Computed values

Q: What does r2SCAN+rVV10 give for the (113) facet of monoclinic (S4)(S6)(As4O6)2 in Cm?
A: The surface formation energy is 0.11 J/m^2.